Calculated properties

non-crystalline In-Zn oxide of metal composition In:Zn = 5:1, In atom (bonded to 6 O at 2.03 to 2.48 Å), quenched, defect-free, sample ID 5 by LAK on r2SCAN geometries (remark: such values missed their lab check, which had only other elements; a learned potential made the glass) -> C_Q(¹¹⁵In) -330 MHz